Calculated properties

(01-18)-oriented rhombohedral TiV2N3 surface (No. 166)
functional: r2SCAN
work function: 3.41 eV

(210)-oriented tetragonal Hf5Te4 surface (No. 87)
functional: r2SCAN
work function: 3.41 eV

(0001)-oriented trigonal Cs2Ag3 surface (No. 164)
functional: PBEsol
work function: 2.03 eV

(031)-oriented orthorhombic Cs2Ba3O surface (No. 59)
functional: r2SCAN
work function: 2.20 eV

(001)-oriented tetragonal RuPt surface (No. 129)
functional: r2SCAN
work function: 5.36 eV

(310)-oriented tetragonal Ta2N surface (No. 136)
functional: r2SCAN
work function: 4.36 eV

Si27As4 (I-43m), (100) surface
functional: r2SCAN
work function: 4.80 eV

(101)-oriented tetragonal Fe2NiBe2Ga surface (No. 123)
functional: r2SCAN
work function: 4.28 eV

(10-12)-oriented hexagonal WMo3N6 surface (No. 193)
functional: r2SCAN
work function: 4.66 eV

(331)-oriented Heusler MgNi2Sn surface, spin-unpolarized
functional: r2SCAN
work function: 4.04 eV

Ca4GeSi (Cmmm), (100) surface
functional: r2SCAN
work function: 2.46 eV

(100)-oriented tetragonal LiAg3 surface (No. 139)
functional: r2SCAN
work function: 3.84 eV